First-principles data

formula, space group, case, theory, VBM depth below vacuum [eV]
hexagonal TaSiC₂, P6₃mc, "(101̄0) slab, 5.5 Å thick", DFT-PBEsol, 5.2